Calculated properties

crystal, symmetry, functional, remark, highest-frequency Γ mode without LO–TO splitting [cm-1]
HfPdGe2, P4/mmm, N12, without LO-TO splitting, 213